Computed values

orthorhombic ordered SnGe₀.₅Si₁.₅N₄ in Imm2, no. 44, neutral Fᵢ center, vs. pure elements, 28 atoms/cell / PBE / E_f: 0.14 eV
MnPtSb in F-43m, neutral Pt vacancy, 24-atom cell, from the pure elements / PET-OMat-S (machine-learned potential) / E_f: 1.99 eV
Ru3Ir5 in Amm2, neutral Ru-on-Ir antisite (site 3 of 3), 32-atom cell, Ir-rich / r2SCAN / E_f: -0.15 eV
tetragonal Ga₃P₂As in P4̄m2, no. 115, neutral P_As center, vs. pure elements, 24 atoms/cell / r2SCAN (remark: doubtful: it includes the strain energy of another functional's geometry) / E_f: -0.16 eV